We ran ωB97M-V/SMD//B3LYP-D4 on the wet-chemical oxidation of the Si-Ge bond in native-oxide-capped SiGe (Si(OSiH₃)₃-GeH₃ cluster) by aqueous H₂O₂ (3 further explicit waters, etchant at 1 mol/L, multistep oxidation) (remark: this method missed its lab check; ωB97M-V's barriers for Ge and SiGe are far above those from measured etch rates) and found that its ΔG‡ at 25 °C (maximum rise in G from the reactants or any prior minimum) is 107.4 kJ mol⁻¹, its base-10 logarithm of the per-bond Eyring rate in s⁻¹ at 25 °C and an etchant concentration of 1 mol L⁻¹ is -6.0 and its log10 k_Eyring (second order, per bond, k in L mol⁻¹ s⁻¹, dilute limit, 25 °C) is -6.0.

When HF attack on a Si(OSiH₃)F₂-OSiH₃ cluster representing SiO₂ with Si–O bond rupture in aqueous medium (3 further explicit waters, etchant at 1 mol/L, associative path) is calculated with ωB97M-V/SMD//B3LYP-D4 (remark: this method missed its lab check), the ΔG‡ at 25 °C (maximum rise in G from the reactants or any prior minimum) is 42.0 kJ mol⁻¹, the base-10 logarithm of the per-bond Eyring rate in s⁻¹ at 25 °C and an etchant concentration of 1 mol L⁻¹ is 5.4 and the log10 k_Eyring (second order, per bond, k in L mol⁻¹ s⁻¹, dilute limit, 25 °C) is 5.4.

When the aqueous oxidation of the Si-Ge bond of Si(SiH3)2(OH)-GeH3 (a cluster model of SiGe) by HO2⁻ (3 further explicit waters, etchant at 1 mol/L, multistep oxidation) is calculated with ωB97M-V/C-PCM//B3LYP-D4 (remark: this method missed its lab check; ωB97M-V's barriers for Ge and SiGe are far above those from measured etch rates), the ΔG‡ at 25 °C (maximum rise in G from the reactants or any prior minimum) is 25.7 kJ mol⁻¹ and the base-10 logarithm of the per-bond Eyring rate in s⁻¹ at 25 °C and an etchant concentration of 1 mol L⁻¹ is 8.3.

When the aqueous cleavage of the Si-N bond of Si(NH2)3-N(SiH3)2 (a cluster model of silicon nitride) by NH3 (3 further explicit waters, etchant at 1 mol/L, an alternative to the lowest path found, associative path) is calculated with PBE0-D3(BJ)/SMD//B3LYP-D4 (remark: this method missed its lab check; ωB97M-V's Si-N barriers are far below those from measured etch rates), the ΔG‡ at 25 °C (maximum rise in G from the reactants or any prior minimum) is 119.5 kJ mol⁻¹.

We ran ωB97M-V/SMD//B3LYP-D4 on the aqueous cleavage of the Si-O bond of Si(OH)3-OAl(OH)3⁻ (a cluster model of a silicate of Al) by HF (3 further explicit waters, etchant at 1 mol/L, associative path) (remark: this method missed its lab check; the metal has fewer neighbors than in many solids, so may react far more easily than its film; the metal may hold too few waters; forms with a further bridge, which can be much lower, were left out) and found that its ΔG‡ at 25 °C (maximum rise in G from the reactants or any prior minimum) is 62.6 kJ mol⁻¹ and its base-10 logarithm of the per-bond Eyring rate in s⁻¹ at 25 °C and an etchant concentration of 1 mol L⁻¹ is 1.8.

When the aqueous cleavage of the Si-N bond of Si(OSiH3)(NH2)2-NHSiH3 (a cluster model of silicon oxynitride) by F⁻ (3 further explicit waters, etchant at 1 mol/L, associative path) is calculated with LC-ωPBE-D3(BJ)/SMD//B3LYP-D4 (remark: this method missed its lab check; ωB97M-V's Si-N barriers are far below those from measured etch rates), the ΔG‡ at 25 °C (maximum rise in G from the reactants or any prior minimum) is 85.3 kJ mol⁻¹ and the base-10 logarithm of the per-bond Eyring rate in s⁻¹ at 25 °C and an etchant concentration of 1 mol L⁻¹ is -2.2.

When the aqueous cleavage of the Sn-O bond of Sn(OH)3-OGa(OH)2(H2O) (a cluster model of an oxide of In, Ga, Zn or Sn, such as IGZO or ITO) by HF (3 further explicit waters, etchant at 1 mol/L, a path on which the metal first binds the new group) is calculated with LC-ωPBE-D3(BJ)/SMD//B3LYP-D4 (remark: this method missed its lab check; the metal has fewer neighbors than in many solids, so may react far more easily than its film; the metal may hold too few waters; ωB97M-V's barriers on metals are below measured ones; forms with a further bridge, which can be much lower, were left out), the ΔG‡ at 25 °C (maximum rise in G from the reactants or any prior minimum) is 55.5 kJ mol⁻¹ and the base-10 logarithm of the per-bond Eyring rate in s⁻¹ at 25 °C and an etchant concentration of 1 mol L⁻¹ is 3.1.

We ran ωB97M-V/C-PCM//B3LYP-D4 on aqueous-phase Si–O bond scission in the SiO₂ model cluster Si(OSiH₃)F₂-OSiH₃ by H2O with the assistance of F⁻ (3 further explicit waters, etchant at 1 mol/L, associative path) (remark: this method missed its lab check) and found that its ΔG‡ at 25 °C (maximum rise in G from the reactants or any prior minimum) is 41.5 kJ mol⁻¹ and its base-10 logarithm of the per-bond Eyring rate in s⁻¹ at 25 °C and an etchant concentration of 1 mol L⁻¹ is 5.5.

We ran r²SCAN-D4/SMD//B3LYP-D4 on the F⁻-induced scission of the Zr–O bond of Zr(OH)₃-OSi(OH)₃ (a model cluster for Zr silicate) in water (3 further explicit waters, etchant at 1 mol/L, a path on which the metal first binds the new group) (remark: this method missed its lab check; the metal has fewer neighbors than in many solids, so may react far more easily than its film; the metal may hold too few waters; ωB97M-V's barriers on metals are below measured ones; forms with a further bridge, which can be much lower, were left out) and found that its ΔG‡ at 25 °C (maximum rise in G from the reactants or any prior minimum) is 44.2 kJ mol⁻¹ and its base-10 logarithm of the per-bond Eyring rate in s⁻¹ at 25 °C and an etchant concentration of 1 mol L⁻¹ is 5.1.

When the aqueous oxidation of the Si-C bond of SiF3-CH3 (a cluster model of a low-k organosilicate) by HO2⁻ (3 further explicit waters, etchant at 1 mol/L, multistep oxidation) is calculated with ωB97M-V/SMD//B3LYP-D4 (remark: this method missed its lab check; B3LYP-D4 and ωB97M-V disagree, so the saddle may be misplaced; probably too high, as this functional overestimates saddles with a long O-O bond), the Gibbs free energy barrier at 25 °C (largest rise from the reactants or any preceding minimum, including off-path minima) is 134.8 kJ mol⁻¹, the base-10 logarithm of the per-bond Eyring rate in s⁻¹ at 25 °C and an etchant concentration of 1 mol L⁻¹ is -10.8 and the log10 k_Eyring (second order, per bond, k in L mol⁻¹ s⁻¹, dilute limit, 25 °C) is -3.6.

When aqueous-phase Si–Si bond scission in the Si(SiH₃)F₂-SiH₃ cluster model of Si through acid hydrolysis by H₃O⁺ (3 further explicit waters, etchant at 1 mol/L, direct path with no adduct) is calculated with ωB97M-V/SMD//B3LYP-D4 (remark: this method missed its lab check; probably too high, as the hydronium must stay beside the bond), the ΔG‡ at 25 °C (maximum rise in G from the reactants or any prior minimum) is 150.3 kJ mol⁻¹, the base-10 logarithm of the per-bond Eyring rate in s⁻¹ at 25 °C and an etchant concentration of 1 mol L⁻¹ is -13.5 and the log10 k_Eyring (second order, per bond, k in L mol⁻¹ s⁻¹, dilute limit, 25 °C) is -13.5.

We ran ωB97M-V/SMD//B3LYP-D4 on HO₂⁻-mediated Ge–Ge bond oxidation of the Ge model cluster Ge(GeH₃)₃–GeH₃ in water (3 further explicit waters, etchant at 1 mol/L, multistep oxidation) (remark: this method missed its lab check; ωB97M-V's barriers for Ge and SiGe are far above those from measured etch rates) and found that its ΔG‡ at 25 °C (maximum rise in G from the reactants or any prior minimum) is 112.6 kJ mol⁻¹, its base-10 logarithm of the per-bond Eyring rate in s⁻¹ at 25 °C and an etchant concentration of 1 mol L⁻¹ is -6.9 and its log10 k_Eyring (second order, per bond, k in L mol⁻¹ s⁻¹, dilute limit, 25 °C) is -6.9.